ωB97M-V//ωB97X-D3(BJ) gives the gas-phase dissociation SiEt(OMe)2⁻ → SiEt(OMe)⁻ + OCH3 (remark: not checked against measurements) a dissociation energy at 0 K of 4.37 eV.

PBEsol on HSE06 geometries gives an O vacancy with added 2 H (charge +4; 1.6 Å into the monoclinic HfO2 from the interface; nearest its centre are O at 2.1 Å, Hf at 2.1 Å and O at 2.2 Å) in a stack of m-phase HfO2(001) on an amorphous SiO2 layer (remark: atoms' shifts narrowly missed their lab check; one small model of the interface; the passivant doesn't stay bonded at the defect) an initial-state O 1s binding-energy shift caused by the defect (one atom 2.8 Å from the defect's centre) of 1.57 eV, an initial-state Hf 4f binding-energy shift caused by the defect (one atom 3.0 Å from the defect's centre) of 0.90 eV, an initial-state Hf 4f binding-energy shift caused by the defect (one atom 3.2 Å from the defect's centre) of 0.96 eV, an initial-state O 1s binding-energy shift caused by the defect (mean over 2 atoms 3.4 Å from the defect's centre) of 1.31 eV, an initial-state Hf 4f binding-energy shift caused by the defect (one atom 3.7 Å from the defect's centre) of 1.44 eV and an initial-state O 1s binding-energy shift caused by the defect (one atom 3.8 Å from the defect's centre) of 1.58 eV.

PBE0-D3(BJ)//ωB97X-D3(BJ) gives the removal of one chlorine atom from an isolated ZrHCl3 molecule to leave ZrHCl2 (remark: not checked against measurements) a bond dissociation energy at 0 K of 5.06 eV.

ωB97M-V without VV10//ωB97X-D3(BJ) predicts that gaseous Ru(OH)2 (name: dihydroxoruthenium) has a dipole moment of 1.75 D.

ωB97X-D3(BJ) gives gaseous COBr⁻ (singlet, in loosely held pieces, anion of: bromooxocarbon) a C-O distance of 1.130 Å, a C-Br distance of 3.306 Å and a Br-C-O angle of 99 degrees.

r2SCAN+rVV10 with HSE06 band edges gives a Gd_Sn center in α-OSn (μ_i = μ_i(pure element) for every species) (remark: an unsure finite-size correction; the guest's 4f shell is frozen; not checked against measurements) a formation energy with Fermi level in mid gap of -3.79 eV and a most stable charge with Fermi level in mid gap of 1 e.

ωB97M-V/C-PCM//B3LYP-D4 predicts that the aqueous cleavage of the Ge-H bond of GeH(GeH3)2-H (a cluster model of germanium) by HO2⁻ (keeping its O-O bond) (with 3 extra explicit water molecules and 1 M etchant, via a direct route with no adduct, other than the lowest route identified) (remark: this method missed its lab check; ωB97M-V's barriers for Ge and SiGe are far above those from measured etch rates) has a Gibbs energy barrier at 25 °C (largest rise from the reactants or any minimum reached first) of 129.1 kJ/mol.

r2SCAN on HSE06 geometries gives C on Si's site next to Zn on Si's site in diamond cubic Si (space group Fd-3m) (charge 0, spin 1, about C3v symmetry) a net spin on all the C atoms of 0.02 electrons, a net spin on all the Si atoms of 1.78 electrons and a net spin on all the Zn atoms of 0.20 electrons.

HSE06 gives interstitial C near the interface of SiO2 on 4H-SiC(11-20) (0.8 Å into the amorphous SiO2 from interface 1, bonded to 1 C + 1 O at charge +2, bonded to 1 C + 1 O + 1 Si at charge 0) (remark: one site in one model; a metastable level; this method missed its lab check) a transition level above valence band of 4H-SiC (+2/+1) of 1.98 eV, a transition level below conduction band of 4H-SiC (+2/+1) of 1.16 eV, a transition level above valence band of amorphous SiO2 (+2/+1) of 4.37 eV, a transition level below conduction band of amorphous SiO2 (+2/+1) of 3.10 eV, a transition level above valence band of 4H-SiC (+1/0) of 0.62 eV and a transition level below conduction band of 4H-SiC (+1/0) of 2.51 eV.

transition-state theory on rev-vdW-DF2//r2SCAN+rVV10 gives the reaction Ru(dmbd)(CO)3 → RuC9H10O3* (in which its C bonds to the surface's O; Ru(dmbd)(CO)3 = tricarbonyl(2,3-dimethylbutadiene)ruthenium) on hydroxylated monoclinic ZrO2(-111), with 4.5 bridging OH per nm² (1.33 nm² cell, gas at 10 Pa) (remark: this method missed its lab check on sticking probabilities; the product can fall back, so it assumes a further step that takes 1 s; with estimated vibrations) a log10 of the net rate per site in s⁻¹, ignoring competing reactions (150 °C) of -11.5, a log10 of the net rate per site in s⁻¹, ignoring competing reactions (250 °C) of -12.4, a log10 of the net rate per site in s⁻¹, ignoring competing reactions (350 °C) of -13.0 and a log10 of the net rate per site in s⁻¹, ignoring competing reactions (450 °C) of -13.5.

detailed balance with unit sticking on rev-vdW-DF2 gives MoOCl2 adsorbed on Si-terminated Mo5Si3(110) (remark: this method missed its lab check on binding energies) a log10 of the desorption rate constant in s⁻¹ (200 °C) of -22.6, a log10 of the desorption rate constant in s⁻¹ (300 °C) of -15.2 and a log10 of the desorption rate constant in s⁻¹ (400 °C) of -10.1.

LDA gives wurtzite AlN with Lu on 33.3% of the cation sites (stress-free, one quasi-random Al32Lu16N48 cell, uniform polarization reversal through the layered hexagonal structure) (remark: not checked against measurements) a switching barrier of 126.9 meV per formula unit, an energy of the reversed state relative to the start, with the dopants left in place of 1.9 meV per formula unit and a spontaneous polarization (half the charge switched along c) of 109.4 μC/cm².

r2SCAN+rVV10 predicts that Gd-doped tetragonal (P42/nmc) ZrO2 with Gd on 18.8% of cation sites and compensating vacancies on 4.69% of O sites (cell and ions relaxed to zero stress, single Zr26Gd6O61 SQS cell) (remark: nearer to cubic than to tetragonal) has a volume per cation site of 34.35 Å³.

r2SCAN on r2SCAN+rVV10 geometries gives a surface Ru atom (bonded to 6 Al and 4 Ru, and to 2 C and Co of the adsorbate; 0.2 Å above the adsorbate-free surface's top heavy atom) beside intact adsorbed Co(CO)3(NO) on bare RuAl(110) (coverage 1.00 per nm²) (remark: at best metastable, as a reacted form is lower) a Bader charge of Ru (ground state) of -0.99 e and a Bader charge of Ru (with the core hole, counting its charge) of -1.00 e.

r2SCAN predicts that the N_O–H_i pair in zincite (OZn) (charge 0, Cs symmetry, atom: the defect's H, with 1 N as neighbours) has a distance H···O (to the nearest acceptor that the N-H faces) of 2.32 Å, a distance N···O (to the nearest acceptor that the N-H faces) of 3.07 Å and an angle N-H···O (to the nearest acceptor that the N-H faces) of 129 degrees.

HSE06 on r2SCAN geometries predicts that an O atom (bonded to 2 In and 1 Ga at 1.82 to 2.19 Å) in amorphous InGaZnO4 (undefected host, quenched structure no. 8) (remark: such values missed their lab check; a learned potential made the glass) has a quadrupole coupling C_Q of ¹⁷O of 5.12 MHz.

transition-state theory on r2SCAN+rVV10 predicts that MoO2Cl2 adsorbed on a full inhibitor layer of trimethoxy(propyl)silane (bound by Si(nPr)(OMe)3 → SiC6H15O3* + ½ H2; 1.9 per nm²), less one molecule per cell, on Ru (0001), bare (slab cell with a surface area of 1.57 nm²) (remark: not checked against measurements; with estimated vibrations) has a Arrhenius activation energy of molecular desorption (400 °C) of 3.29 eV, a log10 of the prefactor of molecular desorption in s⁻¹ (400 °C) of 17.4, a log10 of the rate constant of molecular desorption in s⁻¹ (250 °C) of -14.3, a log10 of the rate constant of molecular desorption in s⁻¹ (400 °C) of -7.2 and a log10 of the rate constant of molecular desorption in s⁻¹ (550 °C) of -2.7.

r2SCAN + T-matrix and Boltzmann transport gives an Au_Ge center in zinc-blende Ge0.5Si0.5 (ordered approximant, net defect charge -1 e, e-ph scattering omitted) (remark: this method missed its lab check on dopants that give free carriers; rough, as its electronic state depends on the k-points; the real, disordered material conducts heat much less well; sensitive to a small gap between the defect's levels) a lattice thermal conductivity at 300 K (1e17 defects/cm³) of 123 W/(m K), a lattice thermal conductivity at 300 K (1e18 defects/cm³) of 104 W/(m K), a lattice thermal conductivity at 300 K (1e19 defects/cm³) of 66.4 W/(m K) and a lattice thermal conductivity at 300 K (1e20 defects/cm³) of 27.1 W/(m K).

PBEsol on HSE06 geometries gives a Ni_Ga center in wurtzite GaN (space group #186) (charge -1, spin 1, about C1 symmetry, nucleus: Ga with 4 N at 1.90 to 1.96 Å, 3.17 Å from the atom with the most spin) (remark: the isotropic part lacks core polarization) an isotropic ⁶⁹Ga hyperfine coupling a of 14.7 MHz and an axial ⁶⁹Ga hyperfine coupling b (A∥ = a + 2b) of 1.20 MHz.

binary-encounter-Bethe (BEB) theory on Hartree-Fock orbitals with an ωB97M-V threshold gives gaseous AlHEt2 (name: diethylhydridoaluminium) (remark: not checked against measurements) a total electron-impact ionization cross section at 10 eV of 0.123 Å², a total electron-impact ionization cross section at 12 eV of 0.647 Å², a total electron-impact ionization cross section at 15 eV of 2.11 Å², a total electron-impact ionization cross section at 20 eV of 5.67 Å², a total electron-impact ionization cross section at 30 eV of 10.6 Å² and a total electron-impact ionization cross section at 50 eV of 14.3 Å².

HSE06 on r2SCAN geometries predicts that an In atom (with a share of the trapped electrons; neighbours O at 2.11, 2.16, 2.25, 2.34 and 2.62 Å; nearest metal In at 2.98 Å; 2.4 Å from the defect) at an O vacancy (charge 0; the missing O was bonded to 4 In; nearest metals In at 2.0 Å, In at 2.1 Å, In at 2.3 Å, In at 2.4 Å and In at 3.5 Å) in amorphous In-Zn mixed oxide with a molar In-to-Zn ratio of 5:1 (remark: such values missed their lab check, which had only other elements; a learned potential made the glass; it may ionize in a larger cell) has a quadrupole coupling C_Q of ¹¹⁵In of 311 MHz and a field-gradient asymmetry η of 0.38.

PBE0-D3(BJ)//ωB97X-D3(BJ) gives the gas-phase dissociation AlMeF2 → AlMeF + F (remark: not checked against measurements) a bond dissociation energy at 0 K of 6.54 eV.

ωB97X-D3(BJ) predicts that gaseous SeOCl (name: chlorooxoselenium) has a zero-point energy of 0.102 eV.

RPBE//r2SCAN+rVV10 gives the etch step (*O)SiF3 + H2O(g) → *OH + SiF3(OH)(g) (H2O breaking the last Si-O back bond; once the site has reacted with 1 HF) on amorphous SiO2 surface bearing 4.1 OH per square nanometre (Si site with initial d(Si–F) = 1.56, 1.57, 1.57 Å and d(Si–O) = 1.59 Å, 1.45 nm² supercell) (remark: not checked against measurements; one patch of a glass that a learned potential made; one site of one small amorphous model; the surface is metastable, as it has a lower form) an adsorption energy before reaction (negative if bound) of -0.42 eV, a reaction energy (from the separated reactants to the separated products) of -0.11 eV, a reaction energy (from the separated reactants to the separated products, at the best site found) of -0.19 eV, a reaction energy (from the separated reactants to the adsorbed products, before desorption) of -0.35 eV and a desorption energy of the gaseous product of 0.24 eV.